First-principles data

Task: estimate the SOGGA result for tetragonal CdFr2H4 (space group I4/mmm).
Answer: wavenumber of the lowest-lying optical phonon at the Brillouin zone centre (negative if imaginary) 23.58 1/cm, average high-frequency dielectric constant 5.418, static refractive index n(0) averaged over directions 2.328 and extraordinary minus ordinary refractive index -0.240

Q: What does r2SCAN meta-GGA give for trigonal ordered Sn0.25Ge1.75C (space group P3m1) (+1% axial strain in the [11-20] direction) (remark: without LO-TO splitting)?
A: The highest optical phonon frequency at Γ is 671 1/cm.

Task: estimate the r2SCAN meta-GGA result for cubic ScBa2AsO6 (space group Fm-3m).
Answer: me* 0.56 mₑ

Q: What does HSE06+D3(BJ) give for MoVS2Se2 (space group P3m1)?
A: The magnetic moment is 0.2 μB per atom.

Q: What does DFT (PBEsol) give for Ca3W2As6 (space group I4/mmm)?
A: The wavenumber of the lowest-lying optical phonon at the Brillouin zone centre (negative if imaginary) is -123.9 1/cm.

Q: What does DFT (PBEsol) give for CsCuPo (space group P4/nmm)?
A: The V/N is 33 Å3/atom.

Q: What does r2SCAN+SOC give for hexagonal ZrCuY3S7 (space group P63mc) (remark: doubtful)?
A: The hole eff. mass (directional harmonic avg.) is 1.332 mₑ.

Task: estimate the HSE06 hybrid DFT result for BaRh2Cu3 (space group P6/mmm) (remark: without LO-TO splitting).
Answer: highest optical phonon frequency at Γ 230 1/cm

Task: estimate the DFT (PBEsol) result for cubic Al6CuAg (space group Fm-3m).
Answer: bulk modulus B 95 GPa

Q: What does DFT (PBEsol) give for orthorhombic Mo5Si (space group Cmmm)?
A: The V/N is 15 Å3/atom.

Task: estimate the r2SCAN meta-GGA result for orthorhombic Al2CaTe2Se2 (space group Pnc2) (remark: without LO-TO splitting).
Answer: highest optical phonon frequency at Γ 412 1/cm

Task: estimate the PET-OMAD-S (machine-learned potential) result for In3Ga2N5 (space group I-4m2) (remark: without LO-TO splitting).
Answer: highest optical phonon frequency at Γ 624 1/cm

Q: What does r2SCAN meta-GGA give for wurtzite GaN (space group P63mc) (+2.4% uniaxial strain along [11-20])?
A: The E_strained − E_unstrained is 5.755 meV per atom and the σ (uniaxial, tension positive) is 6.827 GPa.

Task: estimate the AM05 result for cubic TaAlBa2O6 (space group Fm-3m).
Answer: average high-frequency dielectric constant 4.683, static refractive index n(0) averaged over directions 2.164 and extraordinary minus ordinary refractive index 0.000

Task: estimate the r2SCAN+SOC result for trigonal Lu3SeS2 (space group P-3m1).
Answer: calculated bandgap energy 0.0 eV

Q: What does PET-OMAD-S (machine-learned potential) give for cubic PtMoHf2 (space group Fm-3m)?
A: The V/N is 17 Å3/atom.